Within hybrid DFT (HSE06), monoclinic Zn₈AlGa [C2/m] ((001)-plane biaxial strain: -1.5%) (remark: doubtful: it relaxed to a cell whose proportions differ from the given one's by over 8%) is found to have a density of electronic states g(E) within roughly 0.2 eV on either side of the Fermi level of 0.257 states/eV per atom, an elastic strain energy of 2.472 meV/atom and an average in-plane normal stress (+ tensile, − compressive) of -1.290 GPa.
cubic TiCo₇ [Fm3̄m] was studied in DFT (LDA), where its density of electronic states g(E) within roughly 0.2 eV on either side of the Fermi level equals 1.271 states/eV per atom, its electron spin polarization in an energy window around E_F equals -35.02 %, its polycrystalline shear modulus in the Voigt-Reuss-Hill approximation equals 113.7 GPa, its E_VRH equals 292.2 GPa, its single-crystal elastic constant C11 equals 313.6 GPa and its single-crystal elastic constant C12 equals 183.4 GPa.
Within DFT (PBEsol), rhombohedral Hf₂Co₃Fe [R3̄m] is found to have a density of electronic states g(E) within roughly 0.2 eV on either side of the Fermi level of 1.080 states/eV per atom, an electron spin polarization in an energy window around E_F of -19.20 % and a largest on-site spin moment of 1.781 Bohr magnetons.
Within GFN1-xTB (tight binding), monoclinic SnSi₇C₂ [Cm] is found to have a density of electronic states g(E) within roughly 0.2 eV on either side of the Fermi level of 0.062 states/eV per atom.
trigonal CsLiAg₄Bi₂ [P3m1] was studied in optPBE-vdW, where its density of electronic states g(E) within roughly 0.2 eV on either side of the Fermi level equals 0.294 states/eV per atom.
tetragonal Ti₅Mo₄Fe [P4/mmm] was studied in DFT (LDA), where its density of electronic states g(E) within roughly 0.2 eV on either side of the Fermi level equals 1.355 states/eV per atom.
Within DFT (r2SCAN), hexagonal LuSe [P6₃/mmc] (using the LuTe cell parameters) is found to have a density of electronic states g(E) within roughly 0.2 eV on either side of the Fermi level of 0.380 states/eV per atom.
Within DFT (r2SCAN), orthorhombic Ru₄Cu₃Ag₂ [Imm2] (external pressure of 6 GPa) is found to have a density of electronic states g(E) within roughly 0.2 eV on either side of the Fermi level of 0.869 states/eV per atom.
Sc2TiC2 [C2/m] was studied in MGGAC, where its density of electronic states g(E) within roughly 0.2 eV on either side of the Fermi level equals 0.202 states/eV per atom.
Within WC, cubic SrNbO₃ ((001)-plane biaxial strain: +2%) is found to have a density of electronic states g(E) within roughly 0.2 eV on either side of the Fermi level of 0.254 states/eV per atom.
Within BLYP, B2 HfRu [Pm3̄m] is found to have a density of electronic states g(E) within roughly 0.2 eV on either side of the Fermi level of 0.277 states/eV per atom and a mean Fermi velocity ⟨v_F⟩ of 6.081 10⁵ m/s.
AgTeS2 [Pmn21] (+2% biaxial strain in the (010) plane) was studied in DFT (PBEsol) (remark: doubtful: the average over energy may be far from the value at the Fermi level itself, and can even change the other way), where its density of electronic states g(E) within roughly 0.2 eV on either side of the Fermi level equals 0.241 states/eV per atom.
tetragonal LaEuMn₂O₆ [P4/mmm] was studied in DFT (r2SCAN), where its density of electronic states g(E) within roughly 0.2 eV on either side of the Fermi level equals 0.650 states/eV per atom, its electron spin polarization in an energy window around E_F equals 100 % and its largest on-site spin moment equals 6.332 Bohr magnetons.
trigonal Ag₂CeN₂ [P3̄m1] ((0001)-plane biaxial strain: -2.4%) was studied in DFT (r2SCAN), where its density of electronic states g(E) within roughly 0.2 eV on either side of the Fermi level equals 0.220 states/eV per atom, its elastic strain energy equals 10.84 meV/atom and its average in-plane normal stress (+ tensile, − compressive) equals -4.554 GPa.
orthorhombic V₂Cu₃Pd₃ [Fmmm] was studied in DFT (PBEsol), where its density of electronic states g(E) within roughly 0.2 eV on either side of the Fermi level equals 1.090 states/eV per atom, its electron spin polarization in an energy window around E_F equals 86.50 %, its polycrystalline shear modulus in the Voigt-Reuss-Hill approximation equals 63.47 GPa, its E_VRH equals 170.4 GPa, its largest on-site spin moment equals 1.991 Bohr magnetons and its isotropic Poisson ratio (VRH) equals 0.342.
Within HSEsol, tetragonal Cu₂ZnGaTe₄ [I4̄] is found to have a density of electronic states g(E) within roughly 0.2 eV on either side of the Fermi level of 0.381 states/eV per atom.
tetragonal Y₄Ag₃Zn [P4/mmm] ((001)-plane biaxial strain: +1%) was studied in DFT (r2SCAN), where its density of electronic states g(E) within roughly 0.2 eV on either side of the Fermi level equals 0.625 states/eV per atom, its elastic strain energy equals 1.351 meV/atom and its average in-plane normal stress (+ tensile, − compressive) equals 0.975 GPa.
rhombohedral Fe₄CoIn₂ [R3̄m] was studied in DFT (PBEsol), where its density of electronic states g(E) within roughly 0.2 eV on either side of the Fermi level equals 0.656 states/eV per atom, its electron spin polarization in an energy window around E_F equals -18.96 % and its largest on-site spin moment equals 2.429 Bohr magnetons.
Within DFT (PBEsol), trigonal Hf₂TiMo₃C₂ [P3m1] (using the Hf₂TiCr₃C₂ cell parameters) is found to have a density of electronic states g(E) within roughly 0.2 eV on either side of the Fermi level of 0.884 states/eV per atom.
La2NiO4 [I4/mmm] (+4.5% uniaxial strain along [001]) was studied in PBEsol+SOC (remark: not the ground state), where its density of electronic states g(E) within roughly 0.2 eV on either side of the Fermi level equals 0.284 states/eV per atom, its largest on-site spin moment equals 0.558 Bohr magnetons and its max. abs. orbital moment on a single atom equals 0.019 Bohr magnetons. Experimentally, unstrained La2NiO4 (phase not stated) has an ordered moment of 1.68 μB (for Ni, neutron diffraction).
tetragonal Sn₆Si₃C [I4̄m2] (external pressure of 4 GPa) was studied in DFT (PBEsol), where its density of electronic states g(E) within roughly 0.2 eV on either side of the Fermi level equals 0.192 states/eV per atom.
Within DFT (LDA), NiAg2Cu4 [R3m] is found to have a density of electronic states g(E) within roughly 0.2 eV on either side of the Fermi level of 0.445 states/eV per atom.
Co2CuIn2 [I4/mmm] (-2.4% uniaxial strain along [100]) was studied in vdW-DF2, where its density of electronic states g(E) within roughly 0.2 eV on either side of the Fermi level equals 0.877 states/eV per atom, its electron spin polarization in an energy window around E_F equals -59.29 % and its largest on-site spin moment equals 1.377 Bohr magnetons.
Within DFT (PBEsol), tetragonal TiW₂Ge₂ [P4/mbm] is found to have a density of electronic states g(E) within roughly 0.2 eV on either side of the Fermi level of 0.675 states/eV per atom.